Computed values

RPBE gives substitutional Ru on Mo sites at the (112)[1$\bar{1}$0] symmetric tilt grain boundary of C11b-MoSi$_{2}$ (one solute atom per 0.82 nm²) (remark: not checked against measurements) a segregation energy from a substitutional site in bulk MoSi2 (negative if bound) (most stable site) of -0.39 eV.